First-principles data

| Formula | Symmetry | System | Functional | Result |
|---|---|---|---|---|
| palladium gold sulfide Pd4AuS | C2/c, No. 15 | 197Au Mössbauer spectrum | r2SCAN meta-GGA | quadrupole splitting (Au) 0.31 mm/s; field gradient Vzz (Au) 2.93 ×10²¹ V/m²; field gradient's asymmetry (Au) 0.05 |
| Sc-Ir-Ga compound Sc3Ir2Ga3 | P-62m, No. 189 | 193Ir Mössbauer spectrum | r2SCAN meta-GGA | quadrupole splitting (Ir) 3.86 mm/s; field gradient Vzz (Ir) 25.0 ×10²¹ V/m²; field gradient's asymmetry (Ir) 0.00 |